At the RPBE//rev-vdW-DF2 level, the reaction acac* + O* → CH3C(O)CC(CH3)O* + OH* on Mo(110) (acac: acetylacetonate) shows an activation barrier from the separately adsorbed reactants of 1.65 eV.

At the RPBE//rev-vdW-DF2 level, the surface reaction H₂* + F* → HF* + H* on the Si-terminated Mo₃Si(110) surface shows an activation barrier from the separately adsorbed reactants of 1.28 eV.